crystal; symmetry; case; functional; result
Ba4NiAgO8; Cmmm; ε = +2% along [100], all other strain components zero; r2SCAN; "DOS within ~0.4 eV of EF 0.619 states/eV per atom; spin polarization near the Fermi level -27.11 %; largest local spin magnetic moment μ_spin 0.272 μ_B; energy relative to the unstrained structure 2.190 meV per atom; stress along the uniaxial loading direction (positive for tension) 3.016 GPa"
V3In; P63/mmc; -; HISS; volume 15.2 Å3/atom